Computed values

| Formula | Space group | Case | Functional | Computed VBM–CBM gap [eV] |
|---|---|---|---|---|
| HgSSeZn | No. 160 | +3% (0001) biaxial strain | PBE | 0.0 |